Simulation summary

According to optB88-vdW//rev-vdW-DF2, the reaction Mo(PhEt)2* + O* → Mo(PhEt)* + cyclo[C(CH2CH3)CHCH(O)CHCHCH]* on Mo(111) (PhEt: ethylbenzene) (remark: the same calculation in rev-vdW-DF2 missed its lab check; only an estimate, as no saddle converged) has an activation barrier from reactants adsorbed at infinite separation of 0.06 eV. According to rev-vdW-DF2, the reaction IrF6* + AlH3* → IrF5* + AlH3F* on Ir(111) (remark: this method missed its lab check; a bond is so stretched that an adsorbate may be little more than its pieces; the barrier may be far too high, as the path may not begin at the reactant's lowest pose) has an activation barrier from reactants adsorbed at infinite separation of 0.41 eV.